| formula | case | functional | remark | ε(+1/0) − E_VBM, 4H-SiC [eV] |
|---|---|---|---|---|
| C dangling bond (backed by three Si, a C adatom over a second-layer C) with added H near the interface of SiO2 on the polar faces of 4H-SiC (model 2) | 0.4 Å into the amorphous SiO2 from interface 1, the Si face, (0001), of 4H-SiC against SiO2 | TASK | one site in one model; one charge is only metastable; a lower structure may be missing; the defect moves or rebonds away from this site; the same calculation in HSE06 missed its lab check | -0.58 |